Task: estimate the DFT (PBEsol) result for BaCa₂Sn₃O₉ in No. 123 (same cell size and shape as BaSr₂Sn₃O₉).
Answer: hole effective mass (harmonic mean over directions) 1.451 m_e

Q: What does DFT (PBEsol) give for Na₂La₂Si₃O₁₀ in No. 139?
A: The hole effective mass (harmonic mean over directions) is 1.287 m_e, the Hill shear modulus is 89.95 GPa, the Hill-averaged Young's modulus is 226.4 GPa, the C11 is 294.5 GPa and the C12 is 140.0 GPa.

Task: estimate the r2SCAN meta-GGA result for ordered W₀.₇₅Mo₀.₂₅S₂ in No. 187 (6 GPa).
Answer: hole effective mass (harmonic mean over directions) 0.503 m_e

Q: What does DFT-LDA give for ordered MoS₁.₅Se₀.₅ in No. 12 (+1.6% (100) biaxial strain)?
A: The hole effective mass (harmonic mean over directions) is 0.685 m_e.